DFT results

Calculations on amorphous SiO2/largely crystalline HfO2 with an oxide layer of 50% Ge and 50% Ho with r²SCAN with HSE06's opening (remark: a learned potential made the glass; 4f levels left out) yield a calculated slab gap of 4.931 eV.
Calculations on a film of monoclinic HfZrO<sub>4</sub>(001) on fcc Ni(100) with r²SCAN+rVV10 (remark: this method missed its lab check) yield a static permittivity of the film's bulk crystal along the normal of 19.9 and an electronic permittivity of the film's bulk crystal along the normal of 4.82.
With r²SCAN+rVV10 with HSE06 band edges, we obtain for P63/mmc Ti2AlC(0001) on I-42m Cu2CdGeSe4(103) (remark: this method failed a lab check: a barrier's change between two metals on one substrate) an electron barrier of 0.40 eV and a hole barrier of 0.42 eV.
Calculations on the tetragonal Ba<sub>2</sub>HfS<sub>4</sub>(001)/tetragonal AlInP<sub>2</sub>(001) [zincblende (100)] heterointerface with r²SCAN+rVV10 with HSE06 band edges yield a valence offset (film less substrate) of -1.32 eV and a conduction offset (film less substrate) of -1.88 eV.